DFT results

YScAl (No. 63), (110) facet by DFT-r2SCAN -> vacuum work function 3.60 eV
Ca3Au3In (No. 62), (201) facet by DFT-PBEsol -> vacuum work function 3.20 eV
La3Ru2Sn3 (No. 63), (010) facet by DFT-r2SCAN -> vacuum work function 2.72 eV
BaPtAuSn2 (No. 129), (100) facet by DFT-r2SCAN -> vacuum work function 3.74 eV
U2NiC2 (No. 139), (110) facet by DFT-r2SCAN -> vacuum work function 2.45 eV
LaPt2Ge2 (P4/nmm), (100) surface by r²SCAN+rVV10 -> vacuum work function 4.13 eV
Nb2Mo (No. 139), (110) facet by DFT-r2SCAN -> vacuum work function 4.49 eV
CdBi2 (No. 58), (101) facet by r²SCAN+rVV10 -> vacuum work function 4.09 eV
HfZr2O (No. 15), (11-1) facet by DFT (LDA) -> vacuum work function 3.74 eV
TaMn2Pt9 (No. 123), (111) facet by DFT-r2SCAN -> vacuum work function 4.79 eV
ZrNi4Sn (No. 216), (110) facet, spin polarisation off by DFT-PBEsol -> vacuum work function 4.35 eV
niccolite (nickel arsenide), (10-12) facet, spin polarisation off by DFT-PBEsol -> vacuum work function 5.01 eV
B2 NiGa (No. 221), (221) facet, spin polarisation off by DFT-PBEsol -> vacuum work function 4.70 eV
Zr5NiSb3 (No. 193), (11-20) facet, spin polarisation off by DFT-PBEsol -> vacuum work function 4.07 eV
MnNi6Zn (No. 123), (201) facet by DFT-r2SCAN -> vacuum work function 4.75 eV
Tb3ThC2 (No. 166), (0001) facet by vdW-DF3-opt2 -> vacuum work function 3.82 eV
Ni6ZnGa8 (No. 148), (11-26) facet, spin polarisation off by DFT-r2SCAN -> vacuum work function 4.76 eV
AcTe (Fm-3m), (210) surface by DFT (LDA) -> vacuum work function 2.82 eV
Fe2Co3Al (P-3m1), (10-12) surface by DFT-r2SCAN -> vacuum work function 4.82 eV
CaGa5 (P6/mmm), (21-30) surface by DFT (LDA) -> vacuum work function 4.12 eV
BiSc8S4 (No. 87), (100) facet by r²SCAN+rVV10 -> vacuum work function 3.40 eV
Sc2Co2Al (No. 71), (013) facet by DFT-r2SCAN -> vacuum work function 3.60 eV
Hf5BN4 (No. 87), (110) facet by DFT-r2SCAN -> vacuum work function 2.34 eV
Ba2BiF2 (No. 139), (103) facet by DFT-r2SCAN -> vacuum work function 3.06 eV